orthorhombic ordered Zr0.5Ti0.5Ge (#51) was studied in LAK (remark: doubtful), where its D(E) averaged from about 0.4 eV below to about 0.4 eV above EF equals 0.467 states/eV per atom.
Within WC, CrCoSi (P63/mmc) is found to have a D(E) averaged from about 0.4 eV below to about 0.4 eV above EF of 1.127 states/eV per atom, a DOS spin polarization near EF of 23.60 % and a max. atomic spin moment ms of 1.205 μ_B.
orthorhombic WPt2 intermetallic (#71) was studied in DFT-PBEsol, where its D(E) averaged from about 0.4 eV below to about 0.4 eV above EF equals 0.518 states/eV per atom.
hexagonal close-packed Y was studied in DFT (LDA), where its D(E) averaged from about 0.4 eV below to about 0.4 eV above EF equals 1.740 states/eV per atom.
Within DFT-PBEsol, trigonal Ni2TeS6 (#162) is found to have a D(E) averaged from about 0.4 eV below to about 0.4 eV above EF of 0.541 states/eV per atom, a Hill-averaged shear modulus GH of 28.17 GPa, a polycrystalline Young's modulus (Hill) of 73.49 GPa, a C11 of 158.5 GPa, a C12 of 53.88 GPa and a C13 of 52.39 GPa.
Within hybrid DFT (HSE06), Ca4LaLuGe2N2 (P4/mmm) (1 + 1 superlattice) is found to have a D(E) averaged from about 0.4 eV below to about 0.4 eV above EF of 0.034 states/eV per atom.
Within MGGAC, NbZn2Tl (P4/mmm) is found to have a D(E) averaged from about 0.4 eV below to about 0.4 eV above EF of 0.255 states/eV per atom.
Mg4PdPtCu6 (R-3m) (1 + 1 superlattice) was studied in DFT (LDA), where its D(E) averaged from about 0.4 eV below to about 0.4 eV above EF equals 0.318 states/eV per atom.